{"compound": "H-saturated 4H-SiC(0001)", "system": "reaction AlCH3(g) + H* → AlH(CH3)* (insertion in a surface bond) at a surface Si atom, A = 0.98 nm² per surface cell", "method": "r2SCAN+rVV10", "remark": "not checked against measurements", "activation energy with respect to the adsorbed reactant [eV]": 0.42, "transition-state energy relative to the separated reactants [eV]": 0.19, "reverse barrier from an intermediate [eV]": 1.63, "maximum uphill energy along the reaction pathway, from any state to any later one [eV]": 0.42}
{"compound": "α-cristobalite SiO2(101) with 4.9 Si-CH3 per nm²", "system": "etch step (*O)3Si(CH3) + H2O(g) → (*O)3Si(OH) + CH4(g) (H2O replacing CH3), 1.63 nm² cell", "method": "rev-vdW-DF2//r2SCAN+rVV10", "remark": "r2SCAN+rVV10 missed its lab check on barriers", "reaction barrier measured from the adsorbed initial state [eV]": 2.23, "transition-state energy relative to the separated reactants [eV]": 1.90, "reverse barrier height measured from the adsorbed product state [eV]": 3.08, "overall activation energy (maximum energy rise from any state to any later state, desorption included) [eV]": 2.23}
{"compound": "non-crystalline Al₂O₃ with 7.2 surface OH groups per square nanometer", "system": "reaction O-H* + SiMe2(nBu)(NMe2) → O-SiMe2(nBu)* + HNMe2 (SiMe2(nBu)(NMe2) = butyl(dimethylamino)dimethylsilane), A = 2.22 nm² per cell", "method": "ωB97M-V//r2SCAN+rVV10", "remark": "r2SCAN+rVV10 missed its lab check on barriers; a lower path may exist; one patch of a glass that a learned potential made; the slab has a lower form", "energy barrier with respect to the adsorbed state [eV]": 1.11, "transition-state energy relative to the separated reactants [eV]": -0.46}
{"compound": "uncovered Rh(111) surface", "system": "reaction CoCp(CO)2 → Co(C5H5)(CO)* + CO* (dissociative adsorption), A = 0.99 nm² per surface cell", "method": "r2SCAN+rVV10", "remark": "this method missed its lab check on barriers; r2SCAN+rVV10's magnetism here may be an artefact", "activation energy with respect to the adsorbed reactant [eV]": 0.04, "transition-state energy relative to the separated reactants [eV]": -3.22, "activation energy for the back reaction [eV]": 0.71}
{"compound": "clean (0001) surface of ruthenium", "system": "reaction Ru(EtCp)(NC4H4) → C11H12NRu* + H* (by C-H scission; Ru(EtCp)(NC4H4) = (ethylcyclopentadienyl)(pyrrolyl)ruthenium), A = 1.01 nm² per cell", "method": "RPBE//r2SCAN+rVV10", "remark": "r2SCAN+rVV10 missed its lab check on barriers; crowded by its periodic images; the adsorbed molecule has a nearly broken bond", "energy barrier with respect to the adsorbed state [eV]": 0.98}
{"compound": "non-crystalline Ta₂O₅ with 4.7 surface OH groups per square nanometer", "system": "reaction Hf(NO3)4 → Hf(NO3)3* + NO3* (with one of the surface's OH pulled off it and onto the Hf), A = 1.27 nm² per cell", "method": "ωB97M-V//r2SCAN+rVV10", "remark": "r2SCAN+rVV10 missed its lab check on barriers; one patch of a glass that a learned potential made; the slab has a lower form", "energy barrier with respect to the adsorbed state [eV]": 1.51, "transition-state energy relative to the separated reactants [eV]": -1.09}
{"compound": "non-crystalline HfO₂ with 6.7 surface OH groups per square nanometer", "system": "reaction O-H* + Hf(NEtMe)4 → O-Hf(NEtMe)3* + HNEtMe (Hf(NEtMe)4 = tetrakis(ethylmethylamido)hafnium) at a full inhibitor layer of acetylacetone (enol) (bound by Hacac + OH* → C5H7O2* + H2O; 3.3 per nm²), A = 1.19 nm² per cell", "method": "ωB97M-V//r2SCAN+rVV10", "remark": "not checked against measurements; a surface atom is drawn up, over an unknown barrier; an unconfirmed saddle; crowded by its periodic images; one patch of a glass that a learned potential made", "energy barrier with respect to the adsorbed state [eV]": 1.94}
{"compound": "otherwise H-terminated Si(001)-(2×1) with nonrebonded SB steps", "system": "reaction Si2H6(g) → SiH3* + SiH3* (dissociative adsorption) at two neighbouring atoms of a step's edge (bare Si and bare Si), A = 4.73 nm² per surface cell", "method": "r2SCAN+rVV10", "remark": "this method missed its lab check on barriers; a spin crossing wasn't calculated; its electronic state is in doubt", "activation energy with respect to the adsorbed reactant [eV]": 0.72, "transition-state energy relative to the separated reactants [eV]": 0.34, "activation energy for the back reaction [eV]": 2.76, "maximum uphill energy along the reaction pathway, from any state to any later one [eV]": 0.72}
{"compound": "clean GaN(101̄0) surface under +3.0% in-plane strain", "system": "reaction NH3(g) → NH2* + H* (dissociative adsorption; NH2 goes to the Ga atom and H to the N atom) at two bonded surface atoms (bare Ga and bare N), A = 1.40 nm² per surface cell", "method": "HSE06-D3(BJ)//r2SCAN+rVV10", "remark": "r2SCAN+rVV10 missed its lab check on barriers", "activation energy with respect to the adsorbed reactant [eV]": 0.75, "transition-state energy relative to the separated reactants [eV]": -0.79, "activation energy for the back reaction [eV]": 1.18}
{"compound": "β-Si3N4(0001) with 6.0 NH2 and 6.0 NH per nm²", "system": "etch step (*N)2(*NH)SiF + HF(g) → (*N)2SiF2···*NH2 (HF adding across the Si-N back bond (to *NH); biaxially strained by +2%), 1.56 nm² cell", "method": "HSE06-D3(BJ)//r2SCAN+rVV10", "remark": "r2SCAN+rVV10 missed its lab check on barriers", "reaction barrier measured from the adsorbed initial state [eV]": 1.14, "transition-state energy relative to the separated reactants [eV]": 0.67, "energy barrier for the reverse reaction [eV]": 0.43}
{"compound": "hexagonal-phase La₂O₃(0001) hydroxylated to 10.0 OH groups/nm²", "system": "reaction SiMe3(NMe2) → SiMe3* + NMe2* (with further changes of bonds; SiMe3(NMe2) = (dimethylamino)trimethylsilane), A = 1.20 nm² per cell", "method": "HSE06-D3(BJ)//r2SCAN+rVV10", "remark": "r2SCAN+rVV10 missed its lab check on barriers; the slab has a lower form; the surface has many forms, and lower ones may exist", "energy barrier with respect to the adsorbed state [eV]": 1.04, "transition-state energy relative to the separated reactants [eV]": 0.07}
{"compound": "Si₀.₅Ge₀.₅(100) (2×1) reconstruction with one Cl on each atom of the dimers", "system": "etch step (*Ge)GeCl3 + *Ge-Cl → *Ge + *Ge + GeCl4(g) (GeCl4 leaving, with a neighbour's Cl; once the site has reacted with 2 Cl2), one Ge at the site coordinated before the step to Cl at 2.24 Å and Si at 2.38, 2.38 and 2.43 Å, 1.22 nm² simulation cell", "method": "rev-vdW-DF2//r2SCAN+rVV10", "remark": "r2SCAN+rVV10 missed its lab check on barriers; a lower path may exist; includes the strain of a crowded layer; one random arrangement of the alloy", "Ea (relative to an intermediate) [eV]": 0.73, "Ea,rev (from the adsorbed products) [eV]": 0.82}